{"compound": "V_O + F near the interface of a-SiO₂ on a-InGaZnO₄ (model 2)", "system": "depth in a-InGaZnO₄ = 6.6 Å, relative to interface 1", "method": "HISS", "remark": "one site in one model; shallow levels aren't counted", "equilibrium charge state over the entire bandgap of amorphous InGaZnO₄ [e]": 1}
{"compound": "pristine Ru(0001)", "system": "band of the symmetric C-H stretch of CH3 bonded to N (4 modes per cell) at the reacting site after the step Hf(NMe2)4 → Hf(NMe2)3* + NMe2*, 1.0 nm² surface cell", "method": "GGA-PBEsol", "remark": "not checked against measurements; the product may have lower forms", "IR band intensity per simulation cell (electric field along the surface normal) [km/mol]": 70}
{"compound": "initially bare Si(100), with buckled dimers (p(2×2)), after adsorbing 8.5 F per nm²", "system": "1.18 nm² cell", "method": "r²SCAN+rVV10", "remark": "a rebuilt layer, which a real surface needn't reach", "q_F from Bader charge analysis, averaged over added F with 1 Si in the first coordination shell [e]": -0.87, "r(F-Si), average bond length for added F atoms bonded to 1 Si [Å]": 1.596}
{"compound": "non-crystalline SiO₂ with 4.1 surface OH groups per square nanometer", "system": "bis(cyclopentadienyl)dihydridomolybdenum adsorbed on a full inhibitor layer of bis(dimethylamino)dimethylsilane (bound by SiMe2(NMe2)2 + H* → SiC4H12N* + C2H7N; 2.1 per nm²), less one molecule per cell,, surface cell area 1.45 nm²", "method": "transition-state theory on rev-vdW-DF2//r²SCAN+rVV10", "remark": "not checked against measurements; one patch of a glass that a learned potential made; the reference layer relaxed to a lower form; the slab has a lower form; with estimated vibrations", "Arrhenius Ea for molecular desorption at 250 °C [eV]": 0.57, "log10(k_des/s⁻¹) for molecular desorption at 150 °C": 10.2, "log10(k_des/s⁻¹) for molecular desorption at 250 °C": 11.6, "log10(k_des/s⁻¹) for molecular desorption at 350 °C": 12.4}
{"compound": "unimolecular gas-phase decomposition of AgCl(PH₃) to AgCl + PH₃", "method": "PBE0-D3(BJ)//ωB97X-D3(BJ)", "remark": "not checked against measurements", "energy required to break the bond at T = 0 K [eV]": 1.37}
{"compound": "splitting of surface-bound BI into adsorbed boron and iodine atoms on Mo(110)", "method": "optB88-vdW//rev-vdW-DF2", "remark": "not checked against measurements", "reaction energy E_rxn, non-interacting separate adsorbates [eV]": -0.96}
{"compound": "zircon (ZrSiO₄)", "system": "O vacancy (V_O), charge -1, spin 1/2, about Cs symmetry, nucleus: Zr with 7 O at 2.21 to 2.37 Å, with the most spin", "method": "DD-PBE0 on HSE06 geometries", "remark": "hardly checked against measurements for such a metal; the orbital term is left out, and may be large; the isotropic part lacks core polarization", "axial hyperfine parameter b of ⁹¹Zr (defined by A∥ = a + 2b) [MHz]": 23.7}
{"compound": "the gas-phase dissociative electron attachment e⁻ + WCl5(AsH3) → WCl5⁻ + AsH3", "method": "PBE0-D3(BJ)//ωB97X-D3(BJ)", "remark": "not checked against measurements", "thermodynamic energy threshold E_thr at 0 K [eV]": -2.73}
{"compound": "amorphous phase of In-Ga-Zn-O with 3:1:1 cation stoichiometry", "system": "O atom (bonded to 3 In and 1 Ga; 2.70 Å from the defect) at an O vacancy holding one H (charge +1; as H on metal; the missing O was bonded to 3 In; nearest metals In at 2.0 Å, In at 2.1 Å, In at 2.2 Å, In at 3.2 Å and Ga at 3.6 Å)", "method": "r²SCAN", "remark": "such values missed their lab check; a learned potential made the glass", "¹⁷O quadrupolar coupling constant C_Q [MHz]": 1.72, "η (EFG)": 0.08}
{"compound": "a free-standing (001) film of 4 cation layers cut from monoclinic (P21/c) ZrO2", "system": "with 2 × (O replaced by 2 F) on each face per 27 Å² cell", "method": "r²SCAN+rVV10", "remark": "not checked against measurements; the k-mesh can miss a band edge", "ionisation energy (mean of both faces) [eV]": 9.48, "E_vac − E_CBM averaged over both faces [eV]": 5.01, "theoretical E_gap (counting any surface states) [eV]": 4.47}
{"compound": "amorphous In-Ga-Zn oxide (In:Ga:Zn = 1:2:1)", "system": "O atom (bonded to 2 Ga and 2 Zn at 1.88 to 2.03 Å), defect-free, quenched sample 1", "method": "r²SCAN with semicore states", "remark": "such values missed their lab check; a learned potential made the glass; the sign means little, as η is near 1", "¹⁷O quadrupolar coupling constant C_Q [MHz]": -1.99}
{"compound": "ScNi₂In", "space_group": "No. 225", "system": "r2SCAN lattice parameters and atomic positions", "method": "PBEsol + Boltzmann transport with a constant mean free path", "remark": "not checked against measurements", "Δρ⊥/ρ0 (orbital, averaged over three axes, Bλ = 100 T·nm) [%]": 0.85, "Δρ⊥/ρ0 (orbital, averaged over three axes, Bλ = 1000 T·nm) [%]": 27, "ordinary (orbital) longitudinal magnetoresistance averaged over three axes at a field–mean-free-path product of 100 T nm [%]": 0.29, "ordinary (orbital) longitudinal magnetoresistance averaged over three axes at a field–mean-free-path product of 1000 T nm [%]": 7.9}
{"compound": "gas-phase reaction AsCl2(hmds) → AsCl2 + hmds", "system": "hmds: bis(trimethylsilyl)amido", "method": "ωB97M(2)//PBE0-D3(BJ)", "remark": "not checked against measurements", "BDE_298 [kJ mol⁻¹]": 323.4}
{"compound": "CO₂* on Al-terminated RuAl(100)", "method": "optB88-vdW//rev-vdW-DF2", "remark": "the same calculation in rev-vdW-DF2 missed its lab check", "adsorbate binding energy (negative = attractive) [eV]": -1.69, "ΔE_form with H₂O, CH₄ and H₂ gases as the energy reference [eV]": 0.18}
{"compound": "the reaction CHCHCHCHCHCH* + O* → CHCHCHCHCHC* + OH* on Rh(111)", "method": "rev-vdW-DF2", "C-H bond length in the transition state (breaking bond) [Å]": 1.43, "transition-state H–O distance for the bond being formed [Å]": 1.28, "imaginary frequency of the transition state (magnitude, rigid slab) [1/cm]": 1725, "net Bader charge of the adsorbate at the transition state [e]": -1.12, "ΔE_ZPE‡ for the forward reaction [eV]": -0.18}
{"compound": "iridium", "space_group": "No. 225", "system": "vacancy-mediated migration of Cu, on the Ir sublattice, in a pair with one Ir vacancy", "method": "r²SCAN", "remark": "this method missed its lab check on differences between solutes", "Ea for diffusion, equilibrium cv [eV]": 4.00, "Ea for diffusion at constant cv [eV]": 2.34}
{"compound": "low-density amorphous structure of InGaZnO₄ at 5.53 grams per cubic centimetre", "system": "O atom (bonded to 2 In and 1 Zn; 3.68 Å from the defect) at an O vacancy (charge 0; the missing O was bonded to 2 In and 1 Zn; nearest metals In at 1.6 Å, In at 1.9 Å, Zn at 3.4 Å, Zn at 3.4 Å and Zn at 3.5 Å)", "method": "LAK on r²SCAN geometries", "remark": "such values missed their lab check; a learned potential made the glass", "¹⁷O quadrupolar coupling constant C_Q [MHz]": 5.09}
{"compound": "polar orthorhombic (Pca21) HfO2 with Y on 12.5% of the cation sites and compensating vacancies on 3.12% of the O sites, with the dopants filling adjacent cation planes in turn, normal to the polar phase's a axis", "system": "stress-free, Hf28Y4O62 cell", "method": "HSE", "average clamped static dielectric constant": 22.1, "low-frequency dielectric constant along [100], the long axis, at constant strain": 18.9, "static dielectric constant along b at fixed strain": 22.3, "static relative permittivity εr along the polar c-axis at constant strain": 25.1}
{"compound": "wurtzite GaN alloyed with Y at 33.3% of the cation sites", "system": "(0001)-oriented film at +3% epitaxial strain, biaxial, one Ga₃₂Y₁₆N₄₈ special quasirandom structure, uniform switching through the hexagonal layered (h-BN-type) phase", "method": "LDA", "spontaneous polarization Ps (half the switched charge along c) [μC/cm²]": 91.2}
{"compound": "wurtzite ZnO", "space_group": "P63mc", "system": "Ga on Zn's site next to a vacancy of Zn, charge 0, spin 1/2, about C1 symmetry, nucleus: Ga with 4 O at 1.80 to 1.90 Å, part of the defect, 4.77 Å from the atom with the most spin", "method": "DD-PBE0 on HSE06 geometries", "CQ(⁶⁹Ga) [MHz]": -21.7, "N↑ − N↓ in the atom's Voronoi cell [electrons]": 0.000}
{"compound": "an isolated pair of neutral Rb and Tc atoms", "system": "lowest electronic state found, head-on collision, by centre-of-mass energy", "method": "scalar-relativistic Hartree-Fock", "remark": "not checked against measurements", "apsis of the collision at 3 eV [Å]": 2.305, "apsis of the collision at 10 eV [Å]": 1.819, "apsis of the collision at 30 eV [Å]": 1.484, "apsis of the collision at 100 eV [Å]": 1.167, "apsis of the collision at 300 eV [Å]": 0.911, "apsis of the collision at 1000 eV [Å]": 0.651}
{"compound": "an isolated pair of neutral B and N atoms", "system": "lowest electronic state found, head-on collision, by centre-of-mass energy", "method": "scalar-relativistic MP2", "remark": "not checked against measurements", "apsis of the collision at 1 eV [Å]": 0.981, "apsis of the collision at 3 eV [Å]": 0.943, "apsis of the collision at 10 eV [Å]": 0.856, "apsis of the collision at 30 eV [Å]": 0.724, "apsis of the collision at 100 eV [Å]": 0.521, "apsis of the collision at 300 eV [Å]": 0.331}
{"compound": "gaseous B(SMe)3", "system": "name: tris(methanethiolato)borane", "method": "ωB97M-V//ωB97X-D3(BJ)", "S 3p contribution to the orbital from which the electron is removed in vertical ionisation [%]": 93, "H 1s contribution to the orbital from which the electron is removed in vertical ionisation [%]": 5, "RMS radius of the orbital vacated by vertical ionization [Å]": 2.1}
{"compound": "neutral K atom interacting with a neutral Hg atom in vacuum", "system": "lowest state identified, negative values mean the mercury end is negative", "method": "scalar-relativistic r²SCAN", "dipole moment with the atoms 2.2 Å apart [D]": -6.75, "dipole moment with the atoms 2.4 Å apart [D]": 1.46, "dipole moment with the atoms 2.6 Å apart [D]": 0.92, "dipole moment with the atoms 2.8 Å apart [D]": 0.42, "dipole moment with the atoms 3 Å apart [D]": 0.01, "dipole moment with the atoms 3.25 Å apart [D]": -0.38}